Simulation summary

With HSE, we obtain for a neutral tellurium antisite on the molybdenum site (3-fold site) in Mo₃VS₄Te₄ [#44] (24-atom cell) an electronic DOS in a window of about ±0.4 eV centered on the Fermi energy of 0.339 states/eV per atom.
With GGA-PBEsol, we obtain for a lead atom occupying a molybdenum lattice site (site 2 of 4) in W₃Mo₅ [#99] (1 in 20) a substitutional energy of 2.59 eV.
With r²SCAN, we obtain for LiNbO3-type LiReO₃ an electronic DOS in a window of about ±0.4 eV centered on the Fermi energy of 0.444 states/eV per atom.
With HSE, we obtain for BaSrCu₂O₃ [#2] an enthalpy of mixing ΔH_mix from the C2/m end members Ba₂Cu₂O₃ and Sr₂Cu₂O₃ of 9.991 meV/atom.
Calculations on Sr₃Ca₃As₄P₂ [#189] with BEEF-vdW (remark: doubtful: the gap is so narrow that the bands may be inverted) yield a hole conductivity effective mass (directional harmonic mean) of 0.543 mₑ.
Calculations on Mg4MnSTe4 [I-4] with GGA-PBEsol yield an E_form of -0.75 eV per atom.
Calculations on La₆Pt₄NiAuIn₆ [#189] with PET-OMat-S (machine-learned potential) yield a bulk modulus B0 of 78 GPa.
Calculations on Ag substituting for Ta in A15 Ta3Au [Pm-3n] (1 in 24) with PET-OMAD-S (machine-learned potential) yield a substitutional energy of 1.11 eV.
With GGA-PBEsol, we obtain for the (100) face of MoIr₂Co [#139] (7.6 Å film) a net magnetization of 0.20 μB per atom.
With DD-r2SCANH, we obtain for a germanium atom occupying a gallium lattice site (site 1 of 2) in Ga₂PbBr₆ [#146] (1 in 8) (remark: doubtful) a calculated widest DOS gap near the Fermi level EF of 2.438 eV.
Calculations on a sheet of SnTe [Pnma] (1 layer) with r²SCAN yield a conduction band minimum below the vacuum level of 3.25 eV. In the lab, SnTe (cubic, Fm-3m) shows an electron affinity of 4.5 eV (298 K).
Calculations on Ag6SiSO8 [I41/amd] with GGA-PBEsol yield a calculated widest DOS gap near the Fermi level EF of 0.913 eV.